Calculated properties

With r²SCAN, we obtain for the (001) surface plane of LaGa3 (No. 12) (d_slab = 6.9 Å) a density of states within about 0.2 eV of the Fermi level of 0.632 states/eV per atom.
With GGA-PBEsol, we obtain for Ca3Ni2Ga3 (C2/m) a density of states within about 0.2 eV of the Fermi level of 0.499 states/eV per atom.
With r2SCAN+rVV10, we obtain for the (110) surface of Ti3Pd2 (P4/mmm) (4.0 Å film) a density of states within about 0.2 eV of the Fermi level of 1.066 states/eV per atom, a spin polarisation near the Fermi level of 32.41 % and a largest spin moment on one atom of 1.042 μB.
Calculations on the (100) surface of HfNbAu (P4/nmm) (3.4 Å film) with MS0 yield a density of states within about 0.2 eV of the Fermi level of 0.897 states/eV per atom.
Calculations on CeSF (No. 129) with GGA-PBEsol (remark: doubtful) yield a density of states within about 0.2 eV of the Fermi level of 2.366 states/eV per atom.
Calculations on the (100) surface plane of LaRuGe3 (No. 107) (d_slab = 6.6 Å) with GGA-PBEsol yield a density of states within about 0.2 eV of the Fermi level of 0.551 states/eV per atom.
With r²SCAN, we obtain for the (100) surface plane of Ti4VIr3 (No. 139) (d_slab = 4.3 Å) (remark: doubtful) a density of states within about 0.2 eV of the Fermi level of 0.762 states/eV per atom.
Calculations on a (010)-cut slab of TaWMo2 (about 9 Å thick, orientation given in the ordered crystal's axes, with titanium in place of the outermost molybdenum) with HISS+SOC yield a density of states within about 0.2 eV of the Fermi level of 0.764 states/eV per atom.
With r2SCAN+SOC, we obtain for BaCu2Al (No. 194) a density of states within about 0.2 eV of the Fermi level of 0.510 states/eV per atom.
With HSE, we obtain for the (010) surface plane of MnRhP (No. 62) (d_slab = 3.6 Å) a density of states within about 0.2 eV of the Fermi level of 0.422 states/eV per atom and a spin polarisation near the Fermi level of 35.40 %.
With r²SCAN, we obtain for the (110) surface plane of ZrTiPd2 (No. 123) (d_slab = 6.5 Å) a density of states within about 0.2 eV of the Fermi level of 0.885 states/eV per atom.
With r²SCAN, we obtain for the (11-20) surface plane of PtAu3 (No. 187) (d_slab = 8.4 Å) (remark: doubtful) a density of states within about 0.2 eV of the Fermi level of 0.386 states/eV per atom.